{"compound": "paraelectric SnPS3", "method": "PBE", "formation energy [eV atom⁻¹]": -0.35}
{"compound": "Bi4Sb2S9", "system": "isolated sheet", "method": "PBE", "hole effective mass (harmonic mean over directions) [m_e]": 1.227}
{"compound": "hexagonal WMoS2Se2", "space_group": "P-6m2, No. 187", "method": "r2SCAN+D3(BJ)-ATM", "remark": "doubtful", "ε∞ (isotropic average)": 11.71}
{"compound": "CuMn2AsSe4", "space_group": "Cm", "system": "+2% biaxial strain in the (001) plane, other dimensions held", "method": "PBEsol", "net magnetization [Bohr magnetons per atom]": 0.00}
{"compound": "hexagonal Mo3VTe8", "space_group": "P-6m2, No. 187", "system": "+3% biaxial strain in the (0001) plane", "method": "rev-vdW-DF2", "atomic volume [Å³/atom]": 26.3}
{"compound": "tetragonal NaBiHf2O6", "space_group": "P4mm, No. 99", "method": "MACE-MPA-0+D3(BJ) (machine-learned potential)", "atomic volume [Å³/atom]": 14.1}
{"compound": "rhombohedral KNbO3", "method": "BLYP", "computed lowest direct bandgap [eV]": 3.221}
{"compound": "HgCd3S2Te2", "space_group": "P3m1", "method": "PBEsol", "atomic volume [Å³/atom]": 29.5}
{"compound": "monoclinic ZrSn3S6Te2", "space_group": "Cm, No. 8", "system": "+1.2% biaxial strain in the (001) plane", "method": "PBE", "computed band-gap energy [eV]": 0.00}
{"compound": "Ta2V2Se3STe4", "system": "isolated sheet", "method": "PBEsol", "electronic DOS in a window of about ±0.2 eV centered on the Fermi energy [states/eV per atom]": 0.518, "spin polarisation of the electronic states near the Fermi level [%]": -3.45, "maximum atom-resolved spin moment [μB]": 1.221}
{"compound": "trigonal ScGaN2", "space_group": "P3m1, No. 156", "system": "+4.5% biaxial strain in the (11-20) plane", "method": "GW (G₀W₀@PBE)", "computed band-gap energy [eV]": 2.65}
{"compound": "tetragonal HfSiO4", "space_group": "I-4m2, No. 119", "system": "+1.5% biaxial strain in the (001) plane, other dimensions held", "method": "SevenNet-l3i5 (machine-learned potential)", "strain-induced change in total energy [meV atom⁻¹]": 7.110, "average in-plane stress (tensile positive) [GPa]": 6.341}
{"compound": "orthorhombic Mn6O11F", "space_group": "Amm2, No. 38", "method": "PBE+U", "net magnetization [Bohr magnetons per atom]": 1.06}
{"compound": "cubic IrSi", "space_group": "F-43m, No. 216", "system": "at 12 GPa", "method": "PBEsol", "remark": "without LO-TO splitting", "ω_max(Γ) [1/cm]": 463}
{"compound": "monoclinic Li2N2S3O3", "space_group": "C2, No. 5", "system": "-1% uniaxial strain along [100]", "method": "r2SCAN", "electron effective mass m* [m_e]": 1.81}
{"compound": "trigonal Nb3RuN4", "space_group": "P3m1, No. 156", "system": "-0.75% biaxial strain in the (0001) plane", "method": "MACE-MPA-0 (machine-learned potential)", "remark": "doubtful: it relaxed to a cell whose proportions differ from the given one's by over 8%", "atomic volume [Å³/atom]": 11.3}